Q: What does rev-vdW-DF2 give for Mo3Te3S (R-3)?
A: The total magnetic moment per atom is 0.00 μB per atom.

Q: What does r2SCAN give for AlOs2Si (Fm-3m)?
A: The total magnetic moment per atom is 0.00 μB per atom.

Q: What does SCAN give for AlDyO3 perovskite (remark: 4f moments left out)?
A: The total magnetic moment per atom is 0.00 μB per atom.

Q: What does r2SCAN+rVV10 give for AlSr2HF6 (Pnma)?
A: The total magnetic moment per atom is 0.00 μB per atom.

Q: What does r2SCAN give for SrRb3IO6 (R-3c)?
A: The total magnetic moment per atom is 0.00 μB per atom.

Q: What does r2SCAN give for Be8Cu3Si (P3m1)?
A: The total magnetic moment per atom is 0.00 μB per atom.

Q: What does r2SCAN give for Ba2HfOsO6 (Fm-3m)?
A: The total magnetic moment per atom is 0.20 μB per atom.

Task: estimate the r2SCAN result for CdPbTeO6 (P321).
Answer: total magnetic moment per atom 0.00 μB per atom